adsorbed Ta(CH3O)5 + adsorbed H → adsorbed Ta(CH3O)4 + adsorbed CH3OH on Al-terminated Al3Ta(110); rev-vdW-DF2; Ta-O bond length in the transition state (breaking bond) 3.76 Å; TS O···H distance (bond formation) 1.35 Å; modulus of the imaginary harmonic frequency of the transition structure on a rigid slab 1224 1/cm; transition-state net Bader charge of the adsorbate -1.96 e; ZPVE correction to the forward barrier height -0.09 eV
the reaction Ta(CH3O)2* → Ta(CH3O)* + CH3O* on N-terminated ε-TaN(10-11); rev-vdW-DF2; Ta-O bond length in the transition state (breaking bond) 3.16 Å; modulus of the imaginary harmonic frequency of the transition structure on a rigid slab 125 1/cm; transition-state net Bader charge of the adsorbate 0.28 e; ZPVE correction to the forward barrier height -0.04 eV